Computed values

FeIr2 in C2/m, monoclinic, (100) facet, film thickness 4.7 Å / DFT-PBEsol (remark: not the ground state) / mean distance to the nearest neighbour 2.484 Å / distance between the film's outermost nuclei 3.232 Å / shortest distance between two atoms 2.462 Å
Au3Ag2In in P-6m2, (11-20) surface, 7.4 Å film / DFT-r2SCAN / mean distance to the nearest neighbour 2.783 Å / distance between the film's outermost nuclei 6.827 Å / shortest distance between two atoms 2.705 Å
TiGeO4 in P21/c, monoclinic, (001) facet, film thickness 4.9 Å / DFT-r2SCAN / mean distance to the nearest neighbour 1.807 Å / distance between the film's outermost nuclei 3.953 Å / shortest distance between two atoms 1.791 Å
Tl2PdHgCl6 in C2/m, monoclinic, (100) facet, film thickness 10.3 Å / DFT-HSE06 / mean distance to the nearest neighbour 2.471 Å / distance between the film's outermost nuclei 10.17 Å / shortest distance between two atoms 2.291 Å
RuAl12 in Im-3, cubic, (001) facet, film thickness 3.7 Å / DFT-r2SCAN / mean distance to the nearest neighbour 2.643 Å / distance between the film's outermost nuclei 2.759 Å / shortest distance between two atoms 2.602 Å
RbMgMnCl6 in C2, monoclinic, (100) facet, film thickness 9.8 Å / DFT-HSE06 / mean distance to the nearest neighbour 2.409 Å / distance between the film's outermost nuclei 9.438 Å / shortest distance between two atoms 2.216 Å
Co6Ga5Al in Cmmm, orthorhombic, (010) facet, film thickness 12.0 Å / DFT-r2SCAN / mean distance to the nearest neighbour 2.419 Å / distance between the film's outermost nuclei 10.43 Å / shortest distance between two atoms 2.372 Å
Tl3SeF in P21/m, (010) surface, 4.2 Å film / DFT-r2SCAN / mean distance to the nearest neighbour 2.653 Å / distance between the film's outermost nuclei 3.293 Å / shortest distance between two atoms 2.457 Å
Ba2SrAg in Pnma, orthorhombic, (100) facet, film thickness 12.7 Å / DFT-r2SCAN / mean distance to the nearest neighbour 3.321 Å / distance between the film's outermost nuclei 11.71 Å / shortest distance between two atoms 3.141 Å
Ni2GaP in P21/c, monoclinic, (001) facet, film thickness 7.8 Å / DFT-r2SCAN / mean distance to the nearest neighbour 2.229 Å / distance between the film's outermost nuclei 7.207 Å / shortest distance between two atoms 2.155 Å
Ti2MoAu in Fm-3m, (110) surface, 4.5 Å film / DFT-r2SCAN / mean distance to the nearest neighbour 2.562 Å / distance between the film's outermost nuclei 2.372 Å / shortest distance between two atoms 2.516 Å
Pt5Au in P4/mmm, tetragonal, (110) facet, film thickness 3.9 Å / DFT-r2SCAN / mean distance to the nearest neighbour 2.722 Å / distance between the film's outermost nuclei 2.103 Å / shortest distance between two atoms 2.687 Å
Sr2PdAg in P4/mmm, (110) surface, 7.9 Å film / DFT-r2SCAN / mean distance to the nearest neighbour 3.176 Å / distance between the film's outermost nuclei 5.459 Å / shortest distance between two atoms 3.030 Å
Sc4IrCoNi2 in R-3m, rhombohedral, (11-20) facet, film thickness 11.1 Å / DFT-r2SCAN / mean distance to the nearest neighbour 2.635 Å / distance between the film's outermost nuclei 9.042 Å / shortest distance between two atoms 2.500 Å
SrLa2Cu6, thin (10-10)-oriented layer, film thickness ca. 13 Å, Miller–Bravais indices {11-20} in the hexagonal parent, Ni substitution at the outermost Cu positions / DFT-PBEsol / mean distance to the nearest neighbour 2.574 Å / height between the outermost atoms 10.58 Å / distance from a replaced site to the nearest atom of the rest of the film 2.315 Å
CsCaMnCl6 in C2, (100) surface, 3.5 Å film / DFT-HSE06 / mean distance to the nearest neighbour 2.440 Å / distance between the film's outermost nuclei 2.990 Å / shortest distance between two atoms 2.191 Å
Pt2Cu5Ge in Pbam, orthorhombic, (100) facet, film thickness 5.2 Å / DFT-r2SCAN / mean distance to the nearest neighbour 2.472 Å / distance between the film's outermost nuclei 4.898 Å / shortest distance between two atoms 2.412 Å
Y2InSn2 in P4/mbm, tetragonal, (100) facet, film thickness 3.9 Å / DFT-r2SCAN / mean distance to the nearest neighbour 3.077 Å / distance between the film's outermost nuclei 2.923 Å / shortest distance between two atoms 2.983 Å
Rb2K2CdP2 in R-3m, rhombohedral, (11-20) facet, film thickness 5.8 Å / DFT-HSE06 / mean distance to the nearest neighbour 2.890 Å / distance between the film's outermost nuclei 3.839 Å / shortest distance between two atoms 2.395 Å
Cd4FeOSe4 in I-4, tetragonal, (100) facet, film thickness 4.5 Å / DFT-r2SCAN / mean distance to the nearest neighbour 2.334 Å / distance between the film's outermost nuclei 3.252 Å / shortest distance between two atoms 2.183 Å
MnGeTe3 in R-3, rhombohedral, two-dimensional structure, 1 monolayer / r2SCAN+rVV10 / mean distance to the nearest neighbour 2.595 Å / height between the outermost atoms 3.601 Å / lattice constant a 6.876 Å
Ti3Ta2Ru4Co in P4mm, tetragonal, (110) facet, film thickness 6.4 Å / DFT-r2SCAN / mean distance to the nearest neighbour 2.586 Å / distance between the film's outermost nuclei 4.597 Å / shortest distance between two atoms 2.367 Å
Hf3PtSe8 in C2/m, monoclinic, two-dimensional structure, N = 2 layers / HSE06+D3 / mean distance to the nearest neighbour 2.602 Å / height between the outermost atoms 9.658 Å / mean spacing of the layers 6.374 Å
TaVGe in Pnma, orthorhombic, (010) facet, film thickness 6.8 Å / DFT-r2SCAN / mean distance to the nearest neighbour 2.485 Å / distance between the film's outermost nuclei 5.656 Å / shortest distance between two atoms 2.371 Å
ordered Mg0.4Cd0.2Zn0.4Se in I-4m2, tetragonal, (100) facet, film thickness 4.1 Å / DFT-HSE06 / mean distance to the nearest neighbour 2.442 Å / distance between the film's outermost nuclei 3.127 Å / shortest distance between two atoms 2.373 Å
Ti4In in Immm, (010) surface, 3.9 Å film / DFT-r2SCAN / mean distance to the nearest neighbour 2.700 Å / distance between the film's outermost nuclei 2.935 Å / shortest distance between two atoms 2.660 Å
TiFe2Co5 in I4/mmm, tetragonal, (100) facet, film thickness 7.7 Å / DFT-r2SCAN (remark: doubtful) / mean distance to the nearest neighbour 2.415 Å / distance between the film's outermost nuclei 6.287 Å / shortest distance between two atoms 2.331 Å
TaRu in Cmmm, orthorhombic, (100) facet, film thickness 12.2 Å / DFT-r2SCAN / mean distance to the nearest neighbour 2.641 Å / distance between the film's outermost nuclei 11.92 Å / shortest distance between two atoms 2.562 Å
Pd3Au in I4/mmm, (100) surface, 9.8 Å film / DFT-r2SCAN / mean distance to the nearest neighbour 2.777 Å / distance between the film's outermost nuclei 7.974 Å / shortest distance between two atoms 2.767 Å
BaMg2Si2 in I4/mmm, tetragonal, (100) facet, film thickness 13.8 Å / DFT-r2SCAN / mean distance to the nearest neighbour 2.740 Å / distance between the film's outermost nuclei 11.68 Å / shortest distance between two atoms 2.395 Å
Ni3AgAl4 in R3m, rhombohedral, (11-20) facet, film thickness 6.8 Å / DFT-PBEsol / mean distance to the nearest neighbour 2.513 Å / distance between the film's outermost nuclei 5.752 Å / shortest distance between two atoms 2.278 Å
Mn4Co3Ni in P4/mmm, tetragonal, (110) facet, film thickness 10.0 Å / DFT-r2SCAN / mean distance to the nearest neighbour 2.454 Å / distance between the film's outermost nuclei 8.282 Å / shortest distance between two atoms 2.413 Å